First-principles data

InGaZnO₄ quenched into the amorphous state at 270 K ps⁻¹, O atom (bonded to 2 In, 1 Ga and 1 Zn; 3.88 Å from the defect) at an O vacancy (charge 0; the missing O was bonded to 1 In, 1 Ga and 2 Zn; nearest metals Zn at 1.8 Å, Ga at 1.9 Å, In at 2.0 Å, Zn at 2.5 Å and Zn at 3.7 Å) by r²SCAN (remark: such values missed their lab check; a learned potential made the glass) → C_Q(¹⁷O) 2.45 MHz, quadrupolar asymmetry 0.52